| compound | space group | method | spontaneous electric polarisation (P_s) [μC cm⁻²] |
|---|---|---|---|
| Ca3Hf4O12Sr | #6 | r2SCAN, at 0 K, by one route | 2.1 |
| HfLi2Mg9O24W4 | #146 | r2SCAN+U, at 0 K, by one route | 72.5 |